DFT results

Q: What does ωB97M-V without VV10//ωB97X-D3(BJ) give for gaseous Si(NMe2)(OMe)3 (name: (dimethylamino)trimethoxysilane) (remark: not checked against measurements)?
A: The mean static electronic polarizability is 15.7 Å³.

Q: What does ωB97M-V without VV10//ωB97X-D3(BJ) give for gaseous SnMe(NMe2)2 (name: bis(dimethylamido)(methyl)tin) (remark: not checked against measurements)?
A: The mean static electronic polarizability is 20.8 Å³.

Q: What does ωB97M-V without VV10//ωB97X-D3(BJ) give for gaseous Ni(vtms)(CO)2 (name: dicarbonyl(vinyltrimethylsilane)nickel) (remark: not checked against measurements)?
A: The mean static electronic polarizability is 21.3 Å³.

Task: estimate the ωB97M-V without VV10//ωB97X-D3(BJ) result for gaseous MnCp(NH2) (name: amido(cyclopentadienyl)manganese) (remark: not checked against measurements).
Answer: mean static electronic polarizability 13.5 Å³